First-principles data

crystal & case & functional & remark & harmonic wavenumber (intensity-weighted mean) [cm-1] & anharmonic wavenumber (Morse estimate) [cm-1] & harmonic wavenumber with D in place of H [cm-1] \\
\hline
bare Si(100), with buckled dimers (p(2×2)) & band of the antisymmetric C-H stretch of CH3 bonded to N (the lower in wavenumber of 2 such; 2 modes per cell) at the reacting site after the step SiMe3(NMe2) → SiMe3* + NMe2*, 1.2 nm² cell & r²SCAN+rVV10 & the product may have lower forms & 2999 & 2870 & 2221 \\